Computed values

When La2ZnSe (Cmcm) is calculated with r²SCAN+rVV10, the mean Bader charge (La) is 1.35 e, the mean Bader charge (Zn) is -1.19 e and the mean Bader charge (Se) is -1.52 e.